Calculated properties

optB86b-vdW gives 1T-TaSe2 (space group P-3m1) a density of 8.60 g/cm^3, an energy above the lowest-energy combination of other phases of 19 meV atom⁻¹ and an electronic DOS g(EF) of 0.52 per eV per atom. Measurements on it find a density of 8.569 g/cm³ (1T).

a photodiode's simulation (drift-diffusion, with HSE06's gap and carriers and r²SCAN's spectrum) predicts that monoclinic Ba3CaMg5Bi6 (space group Cm) has a photodiode cut-off frequency of 21.02 GHz, a bandwidth-efficiency product of 20.12 GHz, a photocurrent density at saturation of 1682.1 A/cm² and a QE at 980 nm of 96 %.

r²SCAN+rVV10 predicts that monoclinic Cd4SbPBr2 (space group Pc) has a computed min. direct gap of 1.21 eV.

r²SCAN+rVV10 predicts that rhombohedral MgHf3S6 (space group R-3) has a plasma frequency along the a axis of 4.50 eV, a b-axis plasma frequency of 4.50 eV, a Drude plasma frequency for E ∥ c of 0.84 eV and a highest Drude plasma frequency along any direction of 4.50 eV.

DFT-r2SCAN gives the (010) face of C49 TiSi2 (space group Cmcm) a vacuum work function of 4.18 eV. In the lab, TiSi2 (Fddd) shows a work function of 4 eV (approximate mid-value of reported values).

DFT-r2SCAN predicts that the (120) face of orthorhombic CuNi3O6 (space group Cmmm) (remark: perhaps lowered by a distortion) has a surface energy γ of 1.54 J m-2.

r²SCAN+rVV10 gives the (001) face of monoclinic NaLiCa4Sb2O2 (space group P2/m) (remark: may be polar) a surface energy γ of 1.09 J m-2.

r²SCAN+rVV10 gives CsScO2 (space group Cmce) a density of 4.03 g/cm^3, an energy above the lowest-energy combination of other phases of 66 meV atom⁻¹ and a cohesive energy of 5.58 eV atom⁻¹.

DFT-r2SCAN gives tetragonal Ta7Mo2Ga3 (space group P42/mmc) a volume per atom of 16.7 Å³ per atom.

anisotropic Eliashberg theory in r²SCAN predicts that cubic Ac4As3 (space group Pm-3m) has an anisotropic Eliashberg Tc (r2SCAN) of 0.0 K.

r²SCAN+U, with HSE06's ε∞ gives Cu3Be2B6O14 (space group P-43m) a wavenumber of the highest vibrational mode at the Brillouin zone center with TO–LO splitting of 1363 1/cm and a wavenumber span over which the real part of the dielectric function ε1 is negative, within 770 to 1250 cm⁻¹ of 120 1/cm.

r²SCAN+rVV10 gives orthorhombic Be2MnTe3 (space group Imm2) (temperature: 300) (remark: without scattering by spins) a r2SCAN Boltzmann-transport lattice thermal conductivity κl along the best-conducting direction at 300 K of 17.80 W/m·K, an isotopically pure average lattice thermal conductivity at 300 K (r2SCAN, BTE) of 16.59 W/m·K, a lattice thermal conductivity along the a axis at 300 K from the Boltzmann transport equation with r2SCAN of 13.50 W/m·K, a BTE-calculated b-direction phonon thermal conductivity κph at 300 K in r2SCAN of 17.80 W/m·K and a c-axis phonon thermal conductivity κph at T = 300 K (Boltzmann transport equation, r²SCAN meta-GGA) of 15.05 W/m·K.

r²SCAN+rVV10 gives AgGaHfS4 (space group Imma) a ΔHf of -0.97 eV atom⁻¹.

an optimally tuned hybrid with spin-orbit coupling gives tetragonal CuCd2AlTe4 (space group I-42m) a computed band-gap energy of 1.91 eV.

DFT-r2SCAN predicts that Ga8As7N (space group F-43m) has a bulk modulus B of 77 GPa.

DFT-r2SCAN gives triclinic BaPbLa2Ga2O8 (space group P-1) a volume per atom of 15.3 Å³ per atom.

DFT-HSE06 predicts that monoclinic Li2Nb4O11 (space group Cc) has an ε(0) of 37.5.

r²SCAN+rVV10 predicts that tetragonal ordered Rb0.75Li0.25Br (space group P4/nmm) has a volume per atom of 35.4 Å³ per atom.

DFT-r2SCAN predicts that CuAu3Ga2Al2Te8 (space group P-4) (temperature: 300) has an isotopically pure average lattice thermal conductivity at 300 K (r2SCAN, BTE) of 0.40 W/m·K, a fractional four-phonon contribution to the inverse lifetime of heat-carrying phonons at 300 K from Boltzmann transport theory at the r2SCAN level of 28.1 % and a r2SCAN BTE mean free path Λ50 at 50% thermal conductivity accumulation at 300 K of 5.9 nm.

r²SCAN+rVV10 gives rhombohedral La3BiO3Se3 (space group R-3m) a volume per atom of 22.7 Å³ per atom.

r²SCAN, from the Fermi surface predicts that cubic ordered W0.75Mo0.25 (space group Fm-3m) has a mean intraband plasma frequency of 7.18 eV.

strained cells' stresses (r²SCAN+rVV10) predicts that HgSe2 (space group P3121) (temperature: 600, bands: hse06, carriers: electrons, doping: 19) has a P-wave modulus (AMSET input) of 42 GPa.

DFT-r2SCAN gives monoclinic Ni4VO4(PO4)F2 (space group P21/c) a density of 4.55 g/cm^3, an energy above the lowest-energy combination of other phases of 46 meV atom⁻¹ and a cohesive energy of 5.15 eV atom⁻¹.

DFT-r2SCAN gives Mn2Fe3Co3 (space group Pmmm) a bulk modulus B of 162 GPa.